Calculated properties

We ran DFT-PBE on Fe2SrP4 [I4/mmm, #139] and found that its theoretical density is 4.54 g/cm^3, its energy relative to competing phases is 76 meV per atom, its atomization energy per atom is 4.28 eV/atom and its electronic density of states at the Fermi level N(E_F) is 0.55 per eV per atom.
When SnCuF6 [P-1, #2] is calculated with DFT-r2SCAN (remark: the magnetic order is undecided), the magnetization M is 0.0 μ_B/atom.
We ran DFT-r2SCAN on α-SnPbF4 [P4/nmm, #129] and found that its theoretical density is 6.84 g/cm^3, its energy relative to competing phases is 4 meV per atom and its atomization energy per atom is 4.09 eV/atom. As measured, it has a density of 6.57 g/cm³ (tetragonal, X-ray density).
We ran r2SCAN+U on LiNiRuO4 [P2/m] and found that its largest atomic magnetic moment is 1.61 Bohr magnetons, its magnetization is 0.00 T and its min(E_non-FM) − E_FM is -100 meV per magnetic atom.
When V2Cs5As4 [I222, #23] is calculated with r2SCAN+rVV10, the formation energy is -0.6 eV/atom.
We ran r2SCAN+rVV10 on FeMn2Cl7 [P1, #1] and found that its largest atomic magnetic moment is 4.29 Bohr magnetons, its magnetization is 0.27 T and its min(E_non-FM) − E_FM is -152.1 meV per magnetic atom.
When CaB2O4 [Ama2, #40] is calculated with DFT-r2SCAN, the theoretical density is 3.32 g/cm^3, the energy relative to competing phases is 44 meV per atom and the atomization energy per atom is 6.58 eV/atom. Experimentally, CaB2O4 (calciborite, Pccn) has a density of 2.87 g/cm³ (single crystal, X-ray density, X-ray diffraction).
When Bi2CaTe4 [R-3m, #166] is calculated with rev-vdW-DF2, the volume per atom is 35 Å^3/atom.